| Compound | Case | Functional | Remark | Result |
|---|---|---|---|---|
| amorphous HfO<sub>2</sub> surface bearing 6.7 OH groups per nm² | reaction O-[C3H9Si]* + Y(MeCp)3 → O-Y(MeCp)2* + [C3H9Si]MeCp (Y(MeCp)3 = tris(methylcyclopentadienyl)yttrium) at a full inhibitor layer of (dimethylamino)trimethylsilane (bound by SiMe3(NMe2) + H* → SiC3H9* + C2H7N; 2.5 per nm²), less one molecule per cell,, 1.19 nm² supercell, gas pressure 10 Pa | transition-state theory on optB88-vdW//r2SCAN+rVV10 | not checked against measurements; a higher saddle may lie on the way; a spectator ligand has slipped on or left its metal; one patch of a glass that a learned potential made; with estimated vibrations | log10 of the rate constant of the reaction from the adsorbed state in s⁻¹ (250 °C) -22.0 |
| amorphous Si3N4 with 4.3 NH2 and 4.3 NH per nm² | reaction [C9H21NO3Si]H* + Hf(NMe2)4 → [C9H21NO3Si]Hf(NMe2)3* + HNMe2 (Hf(NMe2)4 = tetrakis(dimethylamido)hafnium) at a full inhibitor layer of (3-aminopropyl)triethoxysilane (bound by APTES → SiC9H22NO3* + H*; 1.7 per nm²), less one molecule per cell,, 1.16 nm² cell, gas at 10 Pa | transition-state theory on ωB97M-V//r2SCAN+rVV10 | not checked against measurements; its edge-sharing tetrahedra may be unusually reactive; one patch of a glass that a learned potential made; the slab has a lower form; with estimated vibrations | log10 of the rate constant of the reaction from the adsorbed state in s⁻¹ (250 °C) -4.1 |
| amorphous SiO<sub>2</sub> surface bearing 4.1 OH groups per nm² | reaction O-[C10H23Si]* + MoO2Cl2 → O-MoOCl2(O[C10H23Si])* at a full inhibitor layer of (dimethylamino)dimethyl(octyl)silane (bound by SiMe2(nOct)(NMe2) + H* → SiC10H23* + C2H7N; 2.8 per nm²), 1.45 nm² supercell, gas pressure 10 Pa | transition-state theory on r2SCAN+rVV10 | not checked against measurements; an unconfirmed saddle; one patch of a glass that a learned potential made; the slab has a lower form; with estimated vibrations | log10 of the prefactor of the reaction from the adsorbed state in s⁻¹ (400 °C) 12.4; log10 of the rate constant of the reaction from the adsorbed state in s⁻¹ (400 °C) -3.1 |
| bare TiN(100) surface | RuO4 adsorbed on a full inhibitor layer of methanethiol (bound by MeSH → CH3S* + ½ H2; 6.2 per nm²), 1.78 nm² of surface per supercell | r2SCAN+rVV10 | not checked against measurements | molecular adsorption energy (negative if bound) -2.23 eV |
| amorphous WO3 with 4.1 OH per nm² (a model of tungsten's native oxide), carrying the product of O-H* + Ru(EtCp)(NC4H4) → O-Ru(EtCp)* + pyrrole | reaction Ru(EtCp)* + H2 → RuH* + EtCpH, 1.46 nm² of surface per supercell | optB88-vdW//r2SCAN+rVV10 | not checked against measurements; one patch of a glass that a learned potential made; the reference surface relaxed to a lower form | reaction energy (from the separated reactants to the adsorbed products) 0.32 eV; reaction energy (from the separated reactants to the separated products, with the surface annealed) 2.76 eV |
| H-terminated Si(110) (one H per top-layer Si atom) | reaction Si-H* + Hf(NEtMe)4 → Si-Hf(NEtMe)3* + HNEtMe (Hf(NEtMe)4 = tetrakis(ethylmethylamido)hafnium), 1.25 nm² of surface per supercell | HSE06-D3(BJ)//r2SCAN+rVV10 | r2SCAN+rVV10 missed its lab check on barriers; a higher saddle may lie on the way; crowded by its periodic images | activation barrier (from the adsorbed state) 0.70 eV |
| clean W(110) | methoxo(methyl)bis(methylcyclopentadienyl)hafnium adsorbed on a full inhibitor layer of aniline (bound by aniline → C6H6N* + ½ H2; 2.7 per nm²), less one molecule per cell,, 1.48 nm² of surface per supercell | r2SCAN+rVV10 | - | shortest distance from the molecule's H to the surface's W 2.62 Å; height of the precursor's Hf above the undisturbed layer's top heavy atom 2.7 Å; net Bader charge of the adsorbed molecule -0.05 e |
| bare Cu(111) | reaction [C6H6N]* + SiH(NMe2)3 → NMe2* + [C6H6N]SiH(NMe2)2 (SiH(NMe2)3 = tris(dimethylamino)silane) at a full inhibitor layer of aniline (bound by aniline → C6H6N* + ½ H2; 5.4 per nm²), 1.48 nm² cell | rev-vdW-DF2//r2SCAN+rVV10 | not checked against measurements; a higher saddle may lie on the way; a surface atom is drawn up, over an unknown barrier; an inhibitor lifts off the surface, over an unknown barrier; from a constrained structure, not a true saddle | transition-state energy (relative to the separated reactants) 1.49 eV; activation barrier (from the adsorbed state) 1.86 eV |
| clean Ru(10-10) | reaction Hf(NMe2)4 → C8H23HfN4* + H* (by C-H scission; Hf(NMe2)4 = tetrakis(dimethylamido)hafnium) at a full inhibitor layer of (dimethylamino)trimethylsilane (bound by SiMe3(NMe2) → SiC5H14N* + ½ H2; 2.2 per nm²), less one molecule per cell,, 0.92 nm² supercell, gas pressure 10 Pa | transition-state theory on optB88-vdW//r2SCAN+rVV10 | not checked against measurements; its electronic state is in doubt; r2SCAN+rVV10's magnetism here may be an artefact; with estimated vibrations | log10 of the reverse rate constant in s⁻¹ (250 °C) 4.7; log10 of the reaction probability per collision (250 °C) -2.1 |
| clean Pt(111) | reaction [C6H7N]* + Ru(tmm)(CO)3 → [C6H7N]Ru(tmm)(CO)2* + CO (Ru(tmm)(CO)3 = tricarbonyl(trimethylenemethane)ruthenium) at a full inhibitor layer of aniline (bound by aniline → aniline*; 1.8 per nm²), 1.67 nm² supercell, gas pressure 10 Pa | transition-state theory on r2SCAN+rVV10 | not checked against measurements; a spectator ligand has slipped on or left its metal; an unconfirmed saddle; the product can fall back, so it assumes a further step that takes 1 s; the separated products may be too high; with estimated vibrations | log10 of the net rate per site in s⁻¹, ignoring competing reactions (150 °C) 2.6; log10 of the net rate per site in s⁻¹, ignoring competing reactions (250 °C) 1.5; log10 of the net rate per site in s⁻¹, ignoring competing reactions (350 °C) -0.9 |
| H-terminated Ge(100)-(2×1), one H per surface dimer atom | reaction Ge-H* + SiHCl3 → Ge-Cl* + SiH2Cl2, 1.28 nm² supercell, gas pressure 10 Pa | transition-state theory on rev-vdW-DF2//r2SCAN+rVV10 | this method missed its lab check on sticking probabilities | Arrhenius activation energy of the reaction from the adsorbed state (250 °C) 1.20 eV; log10 of the rate constant of the reaction from the adsorbed state in s⁻¹ (250 °C) 0.9; log10 of the reverse rate constant in s⁻¹ (250 °C) 1.6; log10 of the reaction probability per collision (250 °C) -13.6 |
| clean Co(0001) | bis(tert-butylimido)bis(dimethylamido)molybdenum adsorbed, 1.47 nm² supercell, gas pressure 10 Pa | transition-state theory on optB88-vdW//r2SCAN+rVV10 | not checked against measurements | log10 of the equilibrium fractional coverage by the intact molecule, ignoring reactions (250 °C) 0.0 |
| clean Mo(110) | reaction MoCl5 → MoCl4* + Cl* at a full inhibitor layer of CF3C2H4SH (bound by CF3C2H4SH → C3H4SF3* + ½ H2; 5.9 per nm²), 1.54 nm² supercell, gas pressure 10 Pa | transition-state theory on optB88-vdW//r2SCAN+rVV10 | not checked against measurements; from a constrained structure, not a true saddle; the top may be a constrained point on the way into the layer; with estimated vibrations | log10 of the rate constant of the reaction from the adsorbed state in s⁻¹ (400 °C) -31.1 |